Computed values

Formula  Space group  Theory  Remark  ΔEf [eV/atom]
Nb3TiO8  Cmmm  optB88-vdW  doubtful: it includes the strain energy of another functional's geometry  -3.00